Compound & Space group & Case & Functional & Remark & Result \\
\hline
CeSe2S & P21/m & at 300 K & r²SCAN+rVV10 & - & phonon frequency at 50% of cumulative κ_lat (grain size 100 nm) 48 cm^-1; phonon frequency at 90% of cumulative κ_lat (grain size 100 nm) 136 cm^-1 \\
YVSe₄ & P1̄ & for T = 300 K & r²SCAN+rVV10 & - & median speed of heat-carrying phonons along the highest-κ direction 1.3 km s⁻¹; median τ of heat-carrying phonons along the κ_max direction 20 ps \\
LaRhP & I4₁md & - & DFT (r2SCAN) & - & average phonon frequency of the La atoms 98 cm^-1; average phonon frequency of the Rh atoms 120 cm^-1; average phonon frequency of the P atoms 254 cm^-1 \\
Bi₅CuS₈ & C2 & - & HSE06 with spin–orbit coupling & - & Seebeck coefficient S of the undoped material at 300 K along the principal axis of lowest conductivity -66 uV/K; Seebeck coefficient S of the undoped material at 600 K along the principal axis of lowest conductivity 84 uV/K; Seebeck coefficient S of the undoped material at 900 K along the principal axis of lowest conductivity 155 uV/K \\
CdGaAsS & R3m & at 300 K & DFT (r2SCAN) & - & phonon frequency at 50% of cumulative κ_lat (grain size 100 nm) 64 cm^-1; phonon frequency at 90% of cumulative κ_lat (grain size 100 nm) 130 cm^-1 \\
copper(III) oxide & Fdd2 & - & DFT (r2SCAN) & - & root-mean-square displacement of Cu along one axis at 0 K 0.037 Å; root-mean-square displacement of O along one axis at 0 K 0.053 Å \\
WO2F2 & Cmcm & at 300 K & r²SCAN+rVV10 & - & phonon frequency at 50% of cumulative κ_lat (grain size 100 nm) 109 cm^-1; phonon frequency at 90% of cumulative κ_lat (grain size 100 nm) 376 cm^-1 \\
C15 NbCr2 & Fd-3m & - & DFT (r2SCAN) & - & phonon energy at which the cumulative resistivity at 77 K reaches 50% of its total 18 meV \\
BiMgO₃ & Pnma & p-type carriers & r²SCAN with spin–orbit coupling & The undoped crystal's own electrons and holes change the coefficient by 10 μV/K or more up to 10²¹ per cm³ at 300 K, up to 10²¹ at 600 K and up to 10²¹ at 900 K, and the second set's often at heavier doping and lower temperature too. Those values hang on the overlap, and on giving electrons and holes the same relaxation time. r2SCAN can close a real gap. HSE06 gives these bands no gap & thermopower S with 1e+18 carriers/cm³ at 900 K 1 uV/K; thermopower S with 1e+19 carriers/cm³ at 900 K 1 uV/K; thermopower S with 1e+20 carriers/cm³ at 900 K 2 uV/K; thermopower S with 1e+21 carriers/cm³ at 900 K 9 uV/K \\
Cd₃ZnTe₄ & P4̄3m & - & DFT (r2SCAN) & - & implicit (volume expansion) part of the temperature derivative of the energy gap at 300 K -0.08 meV/K; lattice expansion contribution to the zero-point renormalization of the band gap -12 meV; thermal expansion contribution to the band gap renormalization at 300 K (including zero-point expansion) -26 meV \\
Ga(SO4)F & C2/c & electrons & r²SCAN with spin–orbit coupling & - & thermopower S with 1e+18 carriers/cm³ at 900 K -551 uV/K; thermopower S with 1e+19 carriers/cm³ at 900 K -354 uV/K; thermopower S with 1e+20 carriers/cm³ at 900 K -170 uV/K \\
CuZnGaSe3 & Cm & electrons & r²SCAN with spin–orbit coupling & The undoped crystal's own electrons and holes change the coefficient by 10 μV/K or more up to 10¹⁸ per cm³ at 600 K and up to 10¹⁸ at 900 K, and the second set's often at heavier doping and lower temperature too. Those values hang on the gap, and on giving electrons and holes the same relaxation time. r2SCAN usually makes a gap too narrow. HSE06 gives these bands a gap of 1.17 eV & maximum S²σ/τ at 300 K for abs(S) ≥ 100 μV/K 1.1 ×10¹⁰ W/(m K² s); maximum S²σ/τ at 600 K for abs(S) ≥ 100 μV/K 3.2 ×10¹⁰ W/(m K² s) \\
YbHCl & P4/nmm & at 300 K & DFT (r2SCAN) & - & phonon frequency at 50% of cumulative κ_lat (grain size 100 nm) 63 cm^-1; phonon frequency at 90% of cumulative κ_lat (grain size 100 nm) 113 cm^-1 \\
CaAl12O19 & P63mc & - & DFT (r2SCAN) & - & single-crystal elastic constant C11 417 GPa; single-crystal elastic constant C12 187 GPa; single-crystal elastic constant C13 103 GPa; single-crystal elastic constant C33 278 GPa; single-crystal elastic constant C44 107 GPa \\
Bi4SnTe7 & P-3m1 & - & r²SCAN+rVV10 & - & pressure shift rate of the highest-frequency vibrational mode 2.3 cm-1/GPa; γi of the highest-frequency mode 0.50; min. Grüneisen γ (modes ≥ 50 cm-1) 0.4; bulk modulus of elasticity 30 GPa \\
BaIrIn₄ & Pmma & p-type carriers & HSE06 with spin–orbit coupling & - & thermopower S with 1e+18 carriers/cm³ at 900 K 13 uV/K; thermopower S with 1e+19 carriers/cm³ at 900 K 13 uV/K; thermopower S with 1e+20 carriers/cm³ at 900 K 13 uV/K; thermopower S with 1e+21 carriers/cm³ at 900 K 11 uV/K \\
orthorhombic ZnGeN2 & Pna21 & electrons & r²SCAN with spin–orbit coupling & - & thermopower S with 1e+18 carriers/cm³ at 600 K -378 uV/K; thermopower S with 1e+19 carriers/cm³ at 600 K -191 uV/K; thermopower S with 1e+20 carriers/cm³ at 600 K -61 uV/K \\
BaAl₂P₂ & P2₁/c & - & DFT (r2SCAN) & - & highest phonon frequency ω_max 416 cm^-1; average phonon frequency 228 cm^-1; Debye temperature from the mean phonon frequency 437 K; maximum phonon gap 0 cm^-1; ZPE 42.4 meV per atom; constant-volume specific heat (Cv, 298 K) 0.437 J g⁻¹ K⁻¹ \\
Cu₂CdGeSe₂S₂ & C2 & p-type carriers & HSE06 with spin–orbit coupling & - & thermopower S with 1e+18 carriers/cm³ at 900 K 704 uV/K; thermopower S with 1e+19 carriers/cm³ at 900 K 510 uV/K; thermopower S with 1e+20 carriers/cm³ at 900 K 318 uV/K; thermopower S with 1e+21 carriers/cm³ at 900 K 153 uV/K \\
Cu2MgSiS4 & Pmn21 & - & DFT (r2SCAN) & - & root-mean-square displacement of copper atoms along a at 298 K 0.124 Å; root-mean-square displacement of copper atoms along b at 298 K 0.125 Å; root-mean-square displacement of copper along the c axis at 298 K 0.115 Å; root-mean-square displacement of magnesium atoms along a at 298 K 0.108 Å; root-mean-square displacement of magnesium atoms along b at 298 K 0.116 Å; root-mean-square displacement of magnesium along the c axis at 298 K 0.112 Å \\
Cu3Au-type TaIr₃ & - & p-type carriers & r²SCAN with spin–orbit coupling & The undoped crystal's own electrons and holes change the coefficient by 10 μV/K or more up to 10²¹ per cm³ at 300 K, up to 10²¹ at 600 K and up to 10²¹ at 900 K, and the second set's often at heavier doping and lower temperature too. Those values, of which some even have their sign reversed, hang on the overlap, and on giving electrons and holes the same relaxation time & thermopower S with 1e+18 carriers/cm³ at 300 K -1 uV/K; thermopower S with 1e+19 carriers/cm³ at 300 K -1 uV/K; thermopower S with 1e+20 carriers/cm³ at 300 K -1 uV/K; thermopower S with 1e+21 carriers/cm³ at 300 K -1 uV/K \\
α-quartz BeF2 & P3121 & electrons & r²SCAN with spin–orbit coupling & - & thermopower S with 1e+18 carriers/cm³ at 300 K -438 uV/K; thermopower S with 1e+19 carriers/cm³ at 300 K -245 uV/K; thermopower S with 1e+20 carriers/cm³ at 300 K -87 uV/K \\
Nb₂Co₂AlSb & I4̄2d & - & DFT (r2SCAN) & - & maximum Pockels coefficient r_max 2.08 pm/V; max. electro-optic FOM (n³r) 217 pm/V; maximum n³r/ε with ε along the applied field 6.31 pm/V \\
Ba₂AgSbO₆ & I4/m & conduction-band electrons & HSE06 with spin–orbit coupling & - & thermopower S with 1e+18 carriers/cm³ at 600 K -800 uV/K; thermopower S with 1e+19 carriers/cm³ at 600 K -602 uV/K; thermopower S with 1e+20 carriers/cm³ at 600 K -403 uV/K; thermopower S with 1e+21 carriers/cm³ at 600 K -207 uV/K \\
FeSn₂(BO₃)₂ & C2/m & - & r²SCAN+U+rVV10 & - & highest phonon frequency ω_max 1387 cm^-1; highest Γ-point LO phonon wavenumber 1386 cm^-1; average phonon frequency 458 cm^-1; Debye temperature from the mean phonon frequency 879 K; maximum phonon gap 226 cm^-1; ZPE 85.3 meV per atom \\
BaSrMgAs2 & Cmc21 & - & r²SCAN+rVV10 and r²SCAN & - & maximum TSM electromechanical coupling k² 9.6 %; thin-film piezo coefficient e31f (max.) 0.80 C/m²; maximum piezoelectric energy-harvesting figure of merit (FOM) 4.6 GPa \\
HfTi2Ni4As4 & Pm & - & HSE06 with spin–orbit coupling & - & S (undoped, 300 K) -3 uV/K; S (undoped, 600 K) -1 uV/K; S (undoped, 900 K) 2 uV/K \\
tin(II) oxysulfate & P4̄2₁c & - & DFT (r2SCAN) & - & maximum longitudinal piezoelectric stress coefficient 0.08 C/m²; maximum d33 over all directions 2.1 pC/N; maximum shear piezoelectric coefficient d 9.0 pC/N; absolute value of the hydrostatic piezoelectric charge coefficient 0.0 pC/N; longitudinal piezoelectric g constant maximised over direction 14.1 mV m/N; square of the maximum thickness-mode electromechanical coupling factor 0.1 % \\
CaLaAgTe₃ & P2₁/m & - & r²SCAN+rVV10 & - & average phonon frequency of the Ag atoms 84 cm^-1; average phonon frequency of the Ca atoms 166 cm^-1; average phonon frequency of the La atoms 97 cm^-1; average phonon frequency of the Te atoms 97 cm^-1 \\
Mg₄ZrN₄ & P1̄ & - & DFT (r2SCAN) & - & formation energy per atom -1.1 eV/atom \\
MgCd₂S₃ & Cmc2₁ & - & DFT (r2SCAN) & - & vibrational free energy at 50 K 36 meV per atom; vibrational free energy at 100 K 32 meV per atom; vibrational free energy at 200 K 13 meV per atom; vibrational free energy at 298 K -16 meV per atom; vibrational free energy at 600 K -147 meV per atom; vibrational free energy at 1000 K -379 meV per atom \\
TlTmSe₂ & R3̄m & - & hybrid DFT (HSE06) & - & carrier concentration n = p in the undoped material at 900 K 3.8e+15 cm⁻³ \\